Calculated properties

crystal & symmetry & method & result \\
\hline
Ga6PAs5 & C2 & PET-OMat-S (machine-learned potential) & shear modulus (Hill average) 40.15 GPa; Young's modulus (Hill average) 99.12 GPa; Poisson's ratio (Hill average) 0.234; Vickers hardness (empirical estimate) 6.062 GPa; longitudinal speed of sound in a polycrystal 4.864 km/s; transverse speed of sound in a polycrystal 2.864 km/s \\
InAu2SnBi & C2/m & MACE-MPA-0 (machine-learned potential) & shear modulus (Hill average) 8.97 GPa; Young's modulus (Hill average) 25.43 GPa; Poisson's ratio (Hill average) 0.417; longitudinal speed of sound in a polycrystal 2.436 km/s; transverse speed of sound in a polycrystal 0.919 km/s; elastic Debye temperature 104.6 K \\
rubidium hexabromotitanate(IV) (Rb2TiBr6) & Fm-3m & r2SCAN & shear modulus (Hill average) 7.25 GPa; Young's modulus (Hill average) 18.52 GPa; elastic constant C11 20.09 GPa; elastic constant C12 10.67 GPa; elastic constant C44 9.69 GPa; Poisson's ratio (Hill average) 0.276 \\
AlV5 & Cmmm & PET-MAD-S 1.6 (machine-learned potential) & shear modulus (Hill average) 56.83 GPa; Young's modulus (Hill average) 151.6 GPa; Poisson's ratio (Hill average) 0.334; longitudinal speed of sound in a polycrystal 6.325 km/s; transverse speed of sound in a polycrystal 3.156 km/s; elastic Debye temperature 440.9 K \\
HgCdZnO3 & C2/m & PBEsol & shear modulus (Hill average) 17.67 GPa; Young's modulus (Hill average) 48.92 GPa; highest zone-centre vibration of the computed cell 630.5 cm⁻¹; Poisson's ratio (Hill average) 0.385; longitudinal speed of sound in a polycrystal 3.246 km/s; transverse speed of sound in a polycrystal 1.405 km/s \\
CoLaBN & P4/nmm & MACE-MPA-0 (machine-learned potential) & shear modulus (Hill average) 63.18 GPa; Young's modulus (Hill average) 165.3 GPa; elastic constant C11 229.8 GPa; elastic constant C12 124.7 GPa; elastic constant C13 94.27 GPa; elastic constant C33 212.6 GPa \\
AlCuAg & P2_1/m & MACE-MPA-0 (machine-learned potential) & shear modulus (Hill average) 30.40 GPa; Young's modulus (Hill average) 82.86 GPa; Poisson's ratio (Hill average) 0.363; longitudinal speed of sound in a polycrystal 4.369 km/s; transverse speed of sound in a polycrystal 2.027 km/s; elastic Debye temperature 276.6 K \\
Pd3Se4 & C2/m & PET-OMat-S (machine-learned potential) & shear modulus (Hill average) 22.75 GPa; Young's modulus (Hill average) 61.39 GPa; Poisson's ratio (Hill average) 0.349; longitudinal speed of sound in a polycrystal 3.612 km/s; transverse speed of sound in a polycrystal 1.739 km/s; elastic Debye temperature 214.3 K \\
AgCuSi4P6 & Cm & SevenNet-l3i5 (machine-learned potential) & shear modulus (Hill average) 31.54 GPa; Young's modulus (Hill average) 83.50 GPa; highest zone-centre vibration of the computed cell 435.6 cm⁻¹; energy of mixing from CuSi2P3 and AgSi2P3 in the Imm2 structure 3.841 meV/atom; Poisson's ratio (Hill average) 0.324; longitudinal speed of sound in a polycrystal 5.881 km/s \\
NiRh3La2As4 & P-4m2 & PET-OMat-S (machine-learned potential) & shear modulus (Hill average) 29.73 GPa; Young's modulus (Hill average) 82.51 GPa; elastic constant C11 159.7 GPa; elastic constant C12 92.27 GPa; elastic constant C13 109.7 GPa; elastic constant C33 159.5 GPa \\
Cu4PtPd5 & P2/m & PET-OMat-S (machine-learned potential) & shear modulus (Hill average) 55.90 GPa; Young's modulus (Hill average) 150.5 GPa; highest zone-centre vibration of the computed cell 245.0 cm⁻¹; energy of mixing from Pt3Cu2 and Pd3Cu2 in the R-3m structure -5.182 meV/atom; Poisson's ratio (Hill average) 0.346; longitudinal speed of sound in a polycrystal 4.530 km/s \\
Cd4HgS2Se3 & R3m & Stillinger-Weber (force field) & shear modulus (Hill average) 31.59 GPa; Young's modulus (Hill average) 79.79 GPa; elastic constant C11 101.4 GPa; elastic constant C12 34.90 GPa; elastic constant C13 31.91 GPa; elastic constant C33 104.9 GPa \\